normal-density SiO2 continuous random network generated by bond switching, one CO molecule, at the bottleneck of one simulation cell, within a ring of 8 Si and 8 O, centered 2.41 Å from the nearest atom of the unperturbed glass, shortest contact C···O 2.49 Å
functional: r²SCAN on r²SCAN+rVV10 geometries
remark: not checked against measurements; the glass is a bond-switching model
percolation barrier for permeation through the glass, measured from the free gas: 0.90 eV
energy barrier for diffusion along the easiest path through the glass (highest point minus lowest-energy site): 0.97 eV